{"formula": "HgZn2S3 (010)", "sg": "Fdd2", "case": "film thickness 5.9 Å", "xc": "hybrid DFT (HSE06)", "calculated band gap [eV]": 2.84}
{"formula": "Mn2CoO6", "sg": "C2/m", "case": "2D sheet, 1-layer-thick film", "xc": "r2SCAN+D3(BJ)", "remark": "not the ground state", "EA [eV]": 7.67}
{"formula": "Sr2MgIr4Sn3", "sg": "P-4m2", "case": "aluminum substitutional on tin (AlSn) (5-fold site), dopant: Al, 16.7%", "xc": "DFT (r2SCAN)", "length of lattice vector a [Å]": 4.416, "c [Å]": 10.98, "mean dopant-site bond length (CN = 5) [Å]": 2.482, "change in cell volume per atom [%]": -1.890}
{"formula": "HfTa5Mo6", "sg": "Immm", "xc": "HSEsol", "calculated band gap [eV]": 0.00}